Calculations on Mo(CH₂CHCH₂)* + O* -> Mo(CH₂CCH₂)* + OH* on Mo (321) with RPBE//rev-vdW-DF2 yield an activation barrier from the separately adsorbed reactants of 1.65 eV.
With r2SCAN+rVV10//rev-vdW-DF2, we obtain for the reaction Ru(Me-amd)* + O* → Ru* + CH3NC(CH3)(O)NCH3* on Ru(10-11) (Me-amd: N,N'-dimethylacetamidinate) (remark: the same calculation in rev-vdW-DF2 missed its lab check) an activation barrier from the separately adsorbed reactants of 2.38 eV.